Q: What does PBEsol give for Li(Ge) in In2Ge2O7 (indium germanate) (space group Fd-3m, cubic) (site fraction 1/8)?
A: The substitution energy is 6.14 eV.

Q: What does PBEsol give for the K2HgCl4(010) surface (space group C2/m, monoclinic) (8.3 Å slab)?
A: The ionization potential is 6.38 eV.

Q: What does TASK give for the NaSrBi(10-10) surface (space group P-62m, hexagonal) (21.6 Å slab)?
A: The electron affinity is 1.02 eV.

Task: estimate the r2SCAN+SOC result for a neutral Sc-on-Pd antisite (next to 3 Mg, 6 Pd, 4 Sc and 1 Sn) in MgSc2Pd4Sn (space group R-3m) (32-atom cell).
Answer: density of states within about 0.4 eV of the Fermi level 0.485 states/eV per atom

Task: estimate the HSE06 result for Ba4Ta2O9 (space group P63/m, hexagonal).
Answer: calculated widest gap near the Fermi level 5.650 eV and calculated gap between filled and empty levels 5.650 eV

Q: What does PBEsol give for Ni(Au) in AuCu2SbS4 (space group I-42m, tetragonal) (site fraction 1/4)?
A: The substitution energy is -0.94 eV.

Task: estimate the LDA+U result for a two-dimensional (2D) nanosheet of Li2UBr6 (space group P-31c, trigonal) (2-layer slab) (remark: not the ground state; doubtful).
Answer: electron effective mass 6.97 m_e

Task: estimate the PET-OMat-S (machine-learned potential) result for Co2BiO6 (space group P-31m, trigonal).
Answer: lowest optical phonon at the zone centre (negative if imaginary) 124.3 cm⁻¹

Task: estimate the LDA result for Sr2Au3 (space group Cmcm).
Answer: density of states within about 0.4 eV of the Fermi level 0.407 states/eV per atom

Task: estimate the WC result for SrMg6Au4 (space group P-6m2, hexagonal).
Answer: density of states within about 0.4 eV of the Fermi level 0.432 states/eV per atom

Task: estimate the rVV10 result for a two-dimensional (2D) nanosheet of Tl2ZrBr6 (space group R-3, rhombohedral) (1 ML).
Answer: formation energy -1.36 eV/atom

Q: What does HSE06 give for SrYPb6 (space group Fm-3m, cubic)?
A: The density of states within about 0.4 eV of the Fermi level is 0.453 states/eV per atom.